{"compound": "ZrIrSn", "space_group": "P-62m", "system": "r2SCAN structure", "method": "r2SCAN + Boltzmann transport with a constant relaxation time", "remark": "this method missed its lab check on Hall coefficients for a constant mean free path; so anisotropic that a polycrystal's value can lie far from the mean; numerically unsure, as it hardly conducts in one direction", "weak-field ordinary Hall coefficient at 295 K with the magnetic field along the a axis [×10⁻¹⁰ m³/C]": 11.6, "normal Hall coefficient at 295 K in a weak magnetic field parallel to c (negative for n-type conduction) [×10⁻¹⁰ m³/C]": 61.0, "directional mean of the ordinary Hall coefficient for ω_cτ ≪ 1 at 295 K (R_H < 0 for electrons) [×10⁻¹⁰ m³/C]": 28.1}
{"compound": "YNiIn", "space_group": "P-62m", "system": "r2SCAN structure", "method": "r2SCAN + spin-orbit coupling + Boltzmann transport with a constant relaxation time", "remark": "the same calculation in r2SCAN missed its lab check on Hall coefficients for a constant mean free path; so anisotropic that a polycrystal's value can lie far from the mean", "weak-field ordinary Hall coefficient at 295 K with the magnetic field along the a axis [×10⁻¹⁰ m³/C]": 1.65, "normal Hall coefficient at 295 K in a weak magnetic field parallel to c (negative for n-type conduction) [×10⁻¹⁰ m³/C]": 10.3, "directional mean of the ordinary Hall coefficient for ω_cτ ≪ 1 at 295 K (R_H < 0 for electrons) [×10⁻¹⁰ m³/C]": 4.55}
{"compound": "B20 PtAl", "space_group": "P2₁3, cubic", "system": "after r2SCAN structural relaxation", "method": "r2SCAN + spin-orbit coupling + Boltzmann transport with a constant relaxation time", "remark": "the same calculation in r2SCAN missed its lab check on Hall coefficients for a constant mean free path", "normal Hall coefficient at 295 K (low field, negative for n-type conduction) [×10⁻¹⁰ m³/C]": 3.46}
{"compound": "LaPdIn₂", "space_group": "Cmcm, orthorhombic", "system": "r²SCAN geometry, a < c < b setting", "method": "PBEsol + Boltzmann transport with a constant relaxation time", "remark": "the same calculation in r2SCAN missed its lab check on Hall coefficients for a constant mean free path; a component's sign depends on the scattering that is assumed", "weak-field ordinary Hall coefficient at 295 K with the magnetic field along the a axis [×10⁻¹⁰ m³/C]": 0.217, "ordinary Hall coefficient for B ∥ b and ω_cτ ≪ 1 at 295 K (R_H < 0 for electrons) [×10⁻¹⁰ m³/C]": -1.66, "normal Hall coefficient at 295 K in a weak magnetic field parallel to c (negative for n-type conduction) [×10⁻¹⁰ m³/C]": 3.58, "directional mean of the ordinary Hall coefficient for ω_cτ ≪ 1 at 295 K (R_H < 0 for electrons) [×10⁻¹⁰ m³/C]": 0.715}
{"compound": "La₂PI₂", "space_group": "P3̄m1, trigonal", "system": "after r2SCAN structural relaxation", "method": "HSE06 + Boltzmann transport with a constant mean free path", "remark": "the same calculation in r2SCAN missed its lab check; without dispersion, so weakly bound layers or chains may lie too far apart; so anisotropic that a polycrystal's value can lie far from the mean; numerically unsure, as it hardly conducts in one direction", "weak-field ordinary Hall coefficient at 295 K with the magnetic field along the a axis [×10⁻¹⁰ m³/C]": -5.68, "normal Hall coefficient at 295 K in a weak magnetic field parallel to c (negative for n-type conduction) [×10⁻¹⁰ m³/C]": -10.2, "directional mean of the ordinary Hall coefficient for ω_cτ ≪ 1 at 295 K (R_H < 0 for electrons) [×10⁻¹⁰ m³/C]": -7.17}
{"compound": "ScZn2", "space_group": "P63/mmc", "system": "r2SCAN structure", "method": "LAK + Boltzmann transport with a constant relaxation time", "remark": "the same calculation in r2SCAN missed its lab check on Hall coefficients for a constant mean free path", "weak-field ordinary Hall coefficient at 295 K with the magnetic field along the a axis [×10⁻¹⁰ m³/C]": -0.074, "normal Hall coefficient at 295 K in a weak magnetic field parallel to c (negative for n-type conduction) [×10⁻¹⁰ m³/C]": -0.707, "directional mean of the ordinary Hall coefficient for ω_cτ ≪ 1 at 295 K (R_H < 0 for electrons) [×10⁻¹⁰ m³/C]": -0.285}
{"compound": "NbO", "space_group": "Pm3̄m, cubic", "system": "after r2SCAN structural relaxation", "method": "HSE06 + Boltzmann transport with a constant relaxation time", "remark": "the same calculation in r2SCAN missed its lab check on Hall coefficients for a constant mean free path; the mean Hall coefficient's sign depends on the scattering that is assumed", "normal Hall coefficient at 295 K (low field, negative for n-type conduction) [×10⁻¹⁰ m³/C]": 1.25}
{"compound": "CsCl-type MgHg", "system": "after r2SCAN structural relaxation", "method": "PBEsol + Boltzmann transport with a constant mean free path", "remark": "the same calculation in r2SCAN missed its lab check; the mean Hall coefficient's sign depends on the scattering that is assumed", "normal Hall coefficient at 295 K (low field, negative for n-type conduction) [×10⁻¹⁰ m³/C]": -0.270}
{"compound": "BaPdSn3", "space_group": "I4mm", "system": "r2SCAN structure", "method": "r2SCAN + spin-orbit coupling + Boltzmann transport with a constant relaxation time", "remark": "the same calculation in r2SCAN missed its lab check on Hall coefficients for a constant mean free path; a component's sign depends on the scattering that is assumed", "weak-field ordinary Hall coefficient at 295 K with the magnetic field along the a axis [×10⁻¹⁰ m³/C]": 3.02, "normal Hall coefficient at 295 K in a weak magnetic field parallel to c (negative for n-type conduction) [×10⁻¹⁰ m³/C]": 5.27, "directional mean of the ordinary Hall coefficient for ω_cτ ≪ 1 at 295 K (R_H < 0 for electrons) [×10⁻¹⁰ m³/C]": 3.77}
{"compound": "LuRh", "space_group": "Pm3̄m, cubic", "system": "after r2SCAN structural relaxation", "method": "r2SCAN + spin-orbit coupling + Boltzmann transport with a constant relaxation time", "remark": "the same calculation in r2SCAN missed its lab check on Hall coefficients for a constant mean free path; the mean Hall coefficient's sign depends on the scattering that is assumed", "normal Hall coefficient at 295 K (low field, negative for n-type conduction) [×10⁻¹⁰ m³/C]": 0.543}
{"compound": "ReGa₃", "space_group": "P4₂/mnm, tetragonal", "system": "after r2SCAN structural relaxation", "method": "PBEsol + Boltzmann transport with a constant mean free path", "remark": "the same calculation in r2SCAN missed its lab check", "weak-field ordinary Hall coefficient at 295 K with the magnetic field along the a axis [×10⁻¹⁰ m³/C]": 5.30, "normal Hall coefficient at 295 K in a weak magnetic field parallel to c (negative for n-type conduction) [×10⁻¹⁰ m³/C]": -20.9, "directional mean of the ordinary Hall coefficient for ω_cτ ≪ 1 at 295 K (R_H < 0 for electrons) [×10⁻¹⁰ m³/C]": -3.43}
{"compound": "A15 Mo₃Ir", "system": "after r2SCAN structural relaxation", "method": "HSE06 + Boltzmann transport with a constant relaxation time", "remark": "the same calculation in r2SCAN missed its lab check on Hall coefficients for a constant mean free path; the lattice has imaginary phonons at 295 K in one or more functionals; the mean Hall coefficient's sign depends on the scattering that is assumed", "normal Hall coefficient at 295 K (low field, negative for n-type conduction) [×10⁻¹⁰ m³/C]": -2.45}
{"compound": "body-centered cubic Ta", "system": "after r2SCAN structural relaxation", "method": "HSE06 + Boltzmann transport with a constant relaxation time", "remark": "the same calculation in r2SCAN missed its lab check on Hall coefficients for a constant mean free path", "normal Hall coefficient at 295 K (low field, negative for n-type conduction) [×10⁻¹⁰ m³/C]": 0.778}
{"compound": "D019 MgCd3", "space_group": "P63/mmc", "system": "r2SCAN structure", "method": "r2SCAN + Boltzmann transport with a constant relaxation time", "remark": "this method missed its lab check on Hall coefficients for a constant mean free path", "weak-field ordinary Hall coefficient at 295 K with the magnetic field along the a axis [×10⁻¹⁰ m³/C]": 1.71, "normal Hall coefficient at 295 K in a weak magnetic field parallel to c (negative for n-type conduction) [×10⁻¹⁰ m³/C]": 0.582, "directional mean of the ordinary Hall coefficient for ω_cτ ≪ 1 at 295 K (R_H < 0 for electrons) [×10⁻¹⁰ m³/C]": 1.33}
{"compound": "AuPb₃", "space_group": "I4̄2m, tetragonal", "system": "after r2SCAN structural relaxation", "method": "HSE06 + Boltzmann transport with a constant mean free path", "remark": "the same calculation in r2SCAN missed its lab check; a component's sign depends on the scattering that is assumed", "weak-field ordinary Hall coefficient at 295 K with the magnetic field along the a axis [×10⁻¹⁰ m³/C]": 0.759, "normal Hall coefficient at 295 K in a weak magnetic field parallel to c (negative for n-type conduction) [×10⁻¹⁰ m³/C]": -0.487, "directional mean of the ordinary Hall coefficient for ω_cτ ≪ 1 at 295 K (R_H < 0 for electrons) [×10⁻¹⁰ m³/C]": 0.344}
{"compound": "Zr₅AgSb₃", "space_group": "P6₃/mcm, hexagonal", "system": "after r2SCAN structural relaxation", "method": "HSE06 + Boltzmann transport with a constant relaxation time", "remark": "the same calculation in r2SCAN missed its lab check on Hall coefficients for a constant mean free path; so anisotropic that a polycrystal's value can lie far from the mean", "weak-field ordinary Hall coefficient at 295 K with the magnetic field along the a axis [×10⁻¹⁰ m³/C]": -0.475, "normal Hall coefficient at 295 K in a weak magnetic field parallel to c (negative for n-type conduction) [×10⁻¹⁰ m³/C]": -29.9, "directional mean of the ordinary Hall coefficient for ω_cτ ≪ 1 at 295 K (R_H < 0 for electrons) [×10⁻¹⁰ m³/C]": -10.3}
{"compound": "LuAu₃Al₇", "space_group": "R3̄c, rhombohedral", "system": "after r2SCAN structural relaxation", "method": "PBEsol + Boltzmann transport with a constant mean free path", "remark": "the same calculation in r2SCAN missed its lab check; so anisotropic that a polycrystal's value can lie far from the mean", "weak-field ordinary Hall coefficient at 295 K with the magnetic field along the a axis [×10⁻¹⁰ m³/C]": 10.9, "normal Hall coefficient at 295 K in a weak magnetic field parallel to c (negative for n-type conduction) [×10⁻¹⁰ m³/C]": 5.25, "directional mean of the ordinary Hall coefficient for ω_cτ ≪ 1 at 295 K (R_H < 0 for electrons) [×10⁻¹⁰ m³/C]": 9.03}
{"compound": "BaCuN", "space_group": "C2/c, monoclinic", "system": "r2SCAN-relaxed structure, b < c < a", "method": "r2SCAN + spin-orbit coupling + Boltzmann transport with a constant mean free path", "remark": "the same calculation in r2SCAN missed its lab check; its Fermi surface is small, so slight doping could change this greatly; it has a gap, or nearly one, in some functional, so may be no metal; so anisotropic that a polycrystal's value can lie far from the mean", "directional mean of the ordinary Hall coefficient for ω_cτ ≪ 1 at 295 K (R_H < 0 for electrons) [×10⁻¹⁰ m³/C]": -440}
{"compound": "Ni₂CuSn", "space_group": "Fm3̄m, cubic", "system": "after r2SCAN structural relaxation", "method": "r2SCAN + spin-orbit coupling + Boltzmann transport with a constant relaxation time", "remark": "the same calculation in r2SCAN missed its lab check on Hall coefficients for a constant mean free path; the lattice has imaginary phonons at 295 K in one or more functionals", "normal Hall coefficient at 295 K (low field, negative for n-type conduction) [×10⁻¹⁰ m³/C]": 0.279}
{"compound": "Y₄Co₃Ga₁₆", "space_group": "P4/mmm, tetragonal", "system": "after r2SCAN structural relaxation", "method": "r2SCAN + Boltzmann transport with a constant mean free path", "remark": "this method missed its lab check; so anisotropic that a polycrystal's value can lie far from the mean", "weak-field ordinary Hall coefficient at 295 K with the magnetic field along the a axis [×10⁻¹⁰ m³/C]": -17.1, "normal Hall coefficient at 295 K in a weak magnetic field parallel to c (negative for n-type conduction) [×10⁻¹⁰ m³/C]": 0.674, "directional mean of the ordinary Hall coefficient for ω_cτ ≪ 1 at 295 K (R_H < 0 for electrons) [×10⁻¹⁰ m³/C]": -11.2}
{"compound": "BaSi₂", "space_group": "P6/mmm, hexagonal", "system": "after r2SCAN structural relaxation", "method": "HSE06 + Boltzmann transport with a constant mean free path", "remark": "the same calculation in r2SCAN missed its lab check; the lattice has imaginary phonons at 295 K in one or more functionals; so anisotropic that a polycrystal's value can lie far from the mean", "weak-field ordinary Hall coefficient at 295 K with the magnetic field along the a axis [×10⁻¹⁰ m³/C]": 0.092, "normal Hall coefficient at 295 K in a weak magnetic field parallel to c (negative for n-type conduction) [×10⁻¹⁰ m³/C]": -1.69, "directional mean of the ordinary Hall coefficient for ω_cτ ≪ 1 at 295 K (R_H < 0 for electrons) [×10⁻¹⁰ m³/C]": -0.501}
{"compound": "HfI3", "space_group": "P63/mcm", "system": "r2SCAN structure", "method": "PBEsol + Boltzmann transport with a constant relaxation time", "remark": "the same calculation in r2SCAN missed its lab check on Hall coefficients for a constant mean free path; without dispersion, so weakly bound layers or chains may lie too far apart; so anisotropic that a polycrystal's value can lie far from the mean", "weak-field ordinary Hall coefficient at 295 K with the magnetic field along the a axis [×10⁻¹⁰ m³/C]": -2.60, "normal Hall coefficient at 295 K in a weak magnetic field parallel to c (negative for n-type conduction) [×10⁻¹⁰ m³/C]": -62.2, "directional mean of the ordinary Hall coefficient for ω_cτ ≪ 1 at 295 K (R_H < 0 for electrons) [×10⁻¹⁰ m³/C]": -22.5}
{"compound": "Rh₂As", "space_group": "Fm3̄m, cubic", "method": "PBEsol + Boltzmann transport with electron-phonon scattering", "remark": "the same calculation in r2SCAN missed its lab check on Hall coefficients for a constant mean free path", "normal Hall coefficient at 295 K (low field, negative for n-type conduction) [×10⁻¹⁰ m³/C]": 2.78, "phonon-limited μ_H(295 K) [cm²/(V s)]": 64}
{"compound": "SrNb₄O₆", "space_group": "P4/mmm, tetragonal", "system": "after r2SCAN structural relaxation", "method": "HSE06 + Boltzmann transport with a constant mean free path", "remark": "the same calculation in r2SCAN missed its lab check; the mean Hall coefficient's sign depends on the scattering that is assumed; so anisotropic that a polycrystal's value can lie far from the mean; numerically unsure, as it hardly conducts in one direction", "weak-field ordinary Hall coefficient at 295 K with the magnetic field along the a axis [×10⁻¹⁰ m³/C]": -6.00, "normal Hall coefficient at 295 K in a weak magnetic field parallel to c (negative for n-type conduction) [×10⁻¹⁰ m³/C]": -6.50, "directional mean of the ordinary Hall coefficient for ω_cτ ≪ 1 at 295 K (R_H < 0 for electrons) [×10⁻¹⁰ m³/C]": -6.16}
{"compound": "Heusler YPd2Pb", "space_group": "Fm-3m", "system": "r2SCAN structure", "method": "r2SCAN + Boltzmann transport with a constant relaxation time", "remark": "this method missed its lab check on Hall coefficients for a constant mean free path; the lattice has imaginary phonons at 295 K in one or more functionals", "normal Hall coefficient at 295 K (low field, negative for n-type conduction) [×10⁻¹⁰ m³/C]": 2.94}
{"compound": "LaAuSn", "space_group": "P6₃mc, hexagonal", "system": "after r2SCAN structural relaxation", "method": "r2SCAN + spin-orbit coupling + Boltzmann transport with a constant relaxation time", "remark": "the same calculation in r2SCAN missed its lab check on Hall coefficients for a constant mean free path; its Fermi surface is small, so slight doping could change this greatly", "weak-field ordinary Hall coefficient at 295 K with the magnetic field along the a axis [×10⁻¹⁰ m³/C]": 344, "normal Hall coefficient at 295 K in a weak magnetic field parallel to c (negative for n-type conduction) [×10⁻¹⁰ m³/C]": 628, "directional mean of the ordinary Hall coefficient for ω_cτ ≪ 1 at 295 K (R_H < 0 for electrons) [×10⁻¹⁰ m³/C]": 439}
{"compound": "Pt5CdP", "space_group": "P4/mmm", "system": "r2SCAN structure", "method": "PBEsol + Boltzmann transport with a constant relaxation time", "remark": "the same calculation in r2SCAN missed its lab check on Hall coefficients for a constant mean free path; a component's sign depends on the scattering that is assumed", "weak-field ordinary Hall coefficient at 295 K with the magnetic field along the a axis [×10⁻¹⁰ m³/C]": 3.87, "normal Hall coefficient at 295 K in a weak magnetic field parallel to c (negative for n-type conduction) [×10⁻¹⁰ m³/C]": -0.191, "directional mean of the ordinary Hall coefficient for ω_cτ ≪ 1 at 295 K (R_H < 0 for electrons) [×10⁻¹⁰ m³/C]": 2.51}
{"compound": "YCd3", "space_group": "Fm-3m", "method": "PBEsol + Boltzmann transport with electron-phonon scattering", "remark": "the same calculation in r2SCAN missed its lab check on Hall coefficients for a constant mean free path", "normal Hall coefficient at 295 K (low field, negative for n-type conduction) [×10⁻¹⁰ m³/C]": -4.51, "phonon-limited μ_H(295 K) [cm²/(V s)]": 32}
{"compound": "LaB₂C₂", "space_group": "P4/mbm, tetragonal", "system": "after r2SCAN structural relaxation", "method": "r2SCAN + spin-orbit coupling + Boltzmann transport with a constant relaxation time", "remark": "the same calculation in r2SCAN missed its lab check on Hall coefficients for a constant mean free path", "weak-field ordinary Hall coefficient at 295 K with the magnetic field along the a axis [×10⁻¹⁰ m³/C]": -2.51, "normal Hall coefficient at 295 K in a weak magnetic field parallel to c (negative for n-type conduction) [×10⁻¹⁰ m³/C]": -3.37, "directional mean of the ordinary Hall coefficient for ω_cτ ≪ 1 at 295 K (R_H < 0 for electrons) [×10⁻¹⁰ m³/C]": -2.79}
{"compound": "LuPtIn", "space_group": "P-62m", "system": "r2SCAN structure", "method": "LAK + Boltzmann transport with a constant relaxation time", "remark": "the same calculation in r2SCAN missed its lab check on Hall coefficients for a constant mean free path; so anisotropic that a polycrystal's value can lie far from the mean", "weak-field ordinary Hall coefficient at 295 K with the magnetic field along the a axis [×10⁻¹⁰ m³/C]": 2.62, "normal Hall coefficient at 295 K in a weak magnetic field parallel to c (negative for n-type conduction) [×10⁻¹⁰ m³/C]": 14.8, "directional mean of the ordinary Hall coefficient for ω_cτ ≪ 1 at 295 K (R_H < 0 for electrons) [×10⁻¹⁰ m³/C]": 6.69}
{"compound": "LaRu₂Ge₂", "space_group": "I4/mmm, tetragonal", "system": "after r2SCAN structural relaxation", "method": "r2SCAN + spin-orbit coupling + Boltzmann transport with a constant mean free path", "remark": "the same calculation in r2SCAN missed its lab check; so anisotropic that a polycrystal's value can lie far from the mean", "weak-field ordinary Hall coefficient at 295 K with the magnetic field along the a axis [×10⁻¹⁰ m³/C]": 2.64, "normal Hall coefficient at 295 K in a weak magnetic field parallel to c (negative for n-type conduction) [×10⁻¹⁰ m³/C]": 3.05, "directional mean of the ordinary Hall coefficient for ω_cτ ≪ 1 at 295 K (R_H < 0 for electrons) [×10⁻¹⁰ m³/C]": 2.77}
{"compound": "YZnGe", "space_group": "P63/mmc", "system": "r2SCAN structure", "method": "PBEsol + Boltzmann transport with a constant relaxation time", "remark": "the same calculation in r2SCAN missed its lab check on Hall coefficients for a constant mean free path; the mean Hall coefficient's sign depends on the scattering that is assumed", "weak-field ordinary Hall coefficient at 295 K with the magnetic field along the a axis [×10⁻¹⁰ m³/C]": 1.96, "normal Hall coefficient at 295 K in a weak magnetic field parallel to c (negative for n-type conduction) [×10⁻¹⁰ m³/C]": 5.36, "directional mean of the ordinary Hall coefficient for ω_cτ ≪ 1 at 295 K (R_H < 0 for electrons) [×10⁻¹⁰ m³/C]": 3.09}